First-principles data

tetragonal Pb2SnZnSe4 in P4/mmm was studied in WC, where its calculated band gap equals 0.00 eV. Within r²SCAN, tetragonal Sr4CdS5 in I4/m is found to have a calculated band gap of 2.64 eV. Within LDA (VWN), hexagonal BaPdAs in P-6m2 is found to have a calculated band gap of 0.00 eV. Within HSE, cubic Li3AsO4 in P-43n ((001)-plane biaxial strain: -3%) is found to have a calculated band gap of 6.11 eV.